## BiNiNb₂ [No. 11]
r2SCAN results
density of electronic states g(E) within roughly 0.2 eV on either side of the Fermi level: 0.806 states/eV per atom

## TiMoTe₄ [No. 10]
r²SCAN+rVV10 results
remark: doubtful: a missing or small moment may come from starting with too little spin, or none
formation energy per atom: -0.45 eV per atom